DFT results

Calculations on K3TaPoSe3 [R3m] with r2SCAN shifted to the HSE06 gap + SOC yield a refractive index at 589 nm (across c) of 2.49 and a refractive index at 589 nm (along c) of 2.67.